Simulation summary

a-HfO2-coated WS2 monolayer, O atom (bonded to 3 Hf at 2.00 to 2.18 Å; 2.4 Å from the defect's centre; 4.1 Å into the amorphous HfO2 from the interface) at an O vacancy (charge +1; spin moment 1 μB; 3.2 Å into the amorphous HfO2 from the interface) in a stack; HSE06 ΔSCF on HSE06+D3(BJ) geometries (remark: atoms' shifts narrowly missed their lab check; one small model of the interface; the mean of any spin-split line); E_B − ⟨E_B⟩ for O 1s (average taken inside the amorphous HfO2 without the defect): 0.39 eV
NiF2(110) surface, reaction Ni(OCH3)2* → Ni vacancy + Ni(OCH3)2(g) at a top Ni atom (originally bonded to 5 F), simulation cell with a 1.20 nm² cross-section parallel to the surface; RPBE//r²SCAN+rVV10 (remark: not checked against measurements); energy cost of releasing the etch product from the surface into the gas phase: 2.11 eV
the transition state of the gas-phase protolysis RuF5 + CH3OH → Ru(CH3O)F4 + HF, quartet path; ωB97X-D3(BJ); imaginary-mode wavenumber (magnitude): 471 1/cm; overall charge on the first reactant's atoms by Hirshfeld (stockholder) partitioning: -0.10 e; net spin population on the first reactant fragment: 2.88
CpH adsorbed on Al/Cu-terminated θ-CuAl2(101); optB88-vdW//rev-vdW-DF2 (remark: the same calculation in rev-vdW-DF2 missed its lab check); ΔE_ads (negative for stable adsorption): -0.69 eV; energy of formation from CH4(g) and H2(g): 5.29 eV
Ni2Al3 (P-3m1), Mo migration by the vacancy mechanism, on Al's site, paired with a vacancy of Al; r²SCAN; q_Bader(Mo) at the transition state: 0.56 e; magnetic moment of Mo at the transition state: 1.59 μB; V_rel (saddle point): -3.4 Å3; shortest Mo–Ni separation in the transition-state geometry: 2.32 angstrom
zirconium carbide (Fm-3m), tungsten diffusing by the vacancy mechanism, substitutional on the Zr site, paired with V_Zr; PBEsol on r²SCAN geometries (remark: not checked against measurements); E_b(solute–vacancy), with E_b > 0 for attraction: 0.67 eV
amorphous GaZnO_x (Ga/Zn = 2/1), O atom (bonded to 3 Zn at 1.86 to 1.90 Å), defect-free, melt-quenched sample 3; r²SCAN (remark: such values missed their lab check; a learned potential made the glass); ¹⁷O quadrupolar coupling constant C_Q: 5.50 MHz; asymmetry parameter η of the electric field gradient tensor: 0.50
monoclinic ZrO2 (P21/c) alloyed with Mg and Mo at 6.25% and 6.25% of the metal sites, respectively, fully relaxed Zr28Mg2Mo2O64 supercell, one special quasi-random structure; r²SCAN+rVV10 (remark: not checked against measurements); K_VRH: 156 GPa; G_H: 85 GPa
β-Si3N4(10-10) (bare, then 2 N exchanged for 3 O, 6.0/nm²), recoil ejection of SiO3 from the surface, kick along the outward normal to the group SiO3 as a whole with ligands that it shared with its neighbours, which has 1 Si-O and 3 O-Si bonds to the surface and whose Si lies 2.42 Å below the highest atom, 1.32 nm² cell at 0 K, one trajectory after a recoil of 29.67 eV, the departing fragment being the kicked atoms with any ligands that hung on them, less any that have broken away; r²SCAN molecular dynamics; spin moment integrated in the departing fragment's atomic spheres at 6.35 fs: 0.00 μB; spin moment integrated in the departing fragment's atomic spheres at 13.17 fs: 0.00 μB; spin moment integrated in the departing fragment's atomic spheres at 20.13 fs: 0.00 μB; spin moment integrated in the departing fragment's atomic spheres at 29.11 fs: 0.00 μB; spin moment integrated in the departing fragment's atomic spheres at 39.53 fs: 0.01 μB; spin moment integrated in the departing fragment's atomic spheres at 53.08 fs: 0.22 μB
(Mg, Ge)-codoped GaN in the rocksalt structure (12.5% and 12.5% of cation sites, respectively), fully relaxed Ga36Mg6Ge6N48 supercell, one special quasi-random structure; GGA-PBEsol (remark: the same calculation in r2SCAN+rVV10 missed its lab check); energy relative to the wurtzite phase: 662.7 meV per formula unit
the aqueous equilibrium [MoOF(OH)3(H2O)]⁻ ⇌ [MoOF(OH)4]²⁻ + H⁺; r²SCAN-D4/SMD//B3LYP-D4 with 12 explicit outer waters (remark: the same calculation in ωB97M-V/SMD missed its lab check; the method's mean absolute error on like measurements is 2.6 log units); acidity constant pK_a at 25 °C: 7.8
the gas-phase dissociation MgCp(iPr) → MgCp + iPr; r²SCAN-D4//ωB97X-D3(BJ) (remark: not checked against measurements); bond dissociation energy D_0: 1.88 eV
pristine anatase TiO2(101), O atom (bonded to 2 H, and to Ti of the surface; donating 2 H bonds to O) of intact adsorbed H2O, adsorbate coverage of 0.86 per nm²; PBEsol ΔSCF on r²SCAN+rVV10 geometries; O 1s binding energy (referenced to the vacuum level of the adsorbate-free surface, calibrated to one measured line): 539.23 eV; XPS chemical shift of O 1s from the substrate component: 3.56 eV
Si–Si oxidation reaction between the HO2⁻ anion and the SiH2(SiH3)–SiH3 molecular cluster model of silicon in water, with 1 more explicit water and 1 M etchant, oxidation over multiple steps; PBE0-D3(BJ)/SMD//B3LYP-D4 (remark: this method missed its lab check; with so few waters the separated reactants lie too high, so the etchant seems too reactive); Gibbs free energy of the reactant complex relative to the separated reactants at 25 °C: 28.5 kJ/mol; Gibbs free energy of the first transition state (Si-O bond formation) relative to the separated reactants at 25 °C: 30.6 kJ/mol; ΔG (separated reactants → intermediate, bond uncleaved, T = 25 °C): 10.4 kJ/mol; G(TS2) − G(separated reactants) at 25 °C (TS2: Si–O formation, Si–Si and O–O cleavage): 28.7 kJ/mol; relative Gibbs energy of the post-reaction complex (25 °C, separated reactants as zero): -477.0 kJ/mol
one Ag adatom at the A step of Os(0001), the step with a square microfacet; GGA-PBEsol; energy at the lower step edge relative to the terrace: -0.785 eV
clean (-111) face of HfO2 in the monoclinic phase, surface Hf atom (bonded to 6 O, and to Cl of the adsorbate; 1.3 Å below the adsorbate-free surface's top heavy atom; one of 4 alike) beside reacted SiMeCl3 (split into CH3Cl2Si (on Hf and O) and Cl (on Hf)), adsorbate coverage of 0.76 per nm²; r²SCAN+rVV10 (remark: other products may be lower); min. Hf-O bond distance: 2.05 angstrom; longest Hf–O bond length: 2.19 angstrom; interatomic distance of the Hf-Cl bond (substrate to adsorbate): 2.61 angstrom
Al/Ir-terminated IrAl(110) with one Al atom 4.4 Å below the surface replaced by Pd; RPBE on rescaled rev-vdW-DF2 geometries (remark: the same calculation in rev-vdW-DF2 missed its lab check on pure metals); formation energy of substitutional Pd on the Al site (referenced to the elemental solids): 3.04 eV
interstitial oxygen in low-density amorphous InGaZnO4 (5.24 g/cm³), site whose relaxed q = 0 state is a peroxy group, bonds in Å: first O to Ga 1.89 and Zn 2.11, second O to Ga 1.93 and Zn 2.18; HSE (remark: a learned potential made the glass; not checked against measurements, and a related check on crystals missed; a single hole may be bound too weakly; one site in one model; includes a lasting rearrangement of the glass; a lower form of another sort isn't counted); trap depth E_c − E_t (2-/-): 1.99 eV; trap level E_t − E_v (2-/-): 0.50 eV
indium phosphide, Cd_In, charge -1, atom: In with 4 P at 2.53 to 2.57 Å, 4.2 Å from the defect; PBEsol ΔSCF on r²SCAN geometries (remark: such values missed their lab check, which had only other elements; one k-point can split like atoms by about 0.3 eV); change in indium 3d binding energy from its perfect-crystal value: -0.28 eV
the aqueous cleavage of the Si-O bond of Si(OH)3-OSi(OH)3 (a cluster model of SiO2) by H3PO4, 2 further explicit waters, etchant at 1 mol/L, an alternative to the lowest path found, associative path; LC-ωPBE-D3(BJ)/SMD//B3LYP-D4 (remark: this method missed its lab check); ΔG‡ at 25 °C (maximum rise in G from the reactants or any prior minimum): 66.0 kJ/mol
α-cristobalite SiO2(101) with a single-silanol density of 4.9 nm⁻², band of the C-C stretch of CH bonded to two C and Hf (mixed with the bend of CH bonded to two C and Hf; C-C stretch of CH3 bonded to C; the higher in wavenumber of 2 such; one mode per cell) at the reacting site after the step O-H* + Hf(MeCp)2Me(OMe) → O-Hf(MeCp)Me(OMe)* + MeCpH, cell covering 1.6 square nanometres; GGA-PBEsol (remark: not checked against measurements; the product may have lower forms); IR intensity per cell from the dynamic dipole normal to the surface: 3.6 km/mol
diamond(100)-(2×1), with one H on each dimer atom, after adsorbing 7.9 O per nm², removal of one surface atom as CO(g), simulation cell with a 1.01 nm² cross-section parallel to the surface; r²SCAN+rVV10 (remark: not checked against measurements; an upper bound); minimum removal energy over the sites sampled, any ligands coming from the surface: 4.42 eV
3C-SiC (F-43m) with Tl on 3.12% of the Si sites (1.5×10²¹ cm⁻³), periodic array of neutral dopants, at the undoped r2SCAN lattice, no spin-orbit coupling; r²SCAN (remark: not checked against measurements; its carriers are neither clearly free nor bound; the valence band edge is ill-defined); ΔE on doping, lowest split VBM level (minority spin): -0.340 eV; spectral weight of the lowest-energy component of the split valence band maximum in the minority-spin channel: 48 %; minority-spin VB edge shift (doped − undoped), second-lowest split level: 0.369 eV; host VBM character of the second-lowest VBM-derived minority-spin level: 47 %
H-Si(110) surface with each top Si atom singly terminated, etch step (*Si)(*SiH)2Si(NH2) + HCl(g) → (*Si)(*SiH)SiCl(NH2) + *SiH2 (HCl breaking the Si-Si chain bond), computational cell spanning 1.25 nm² in the surface plane; r²SCAN+rVV10; d(Si–Cl) of the new bond in the product: 2.21 angstrom; d(Si–H) of the new bond in the product: 1.53 angstrom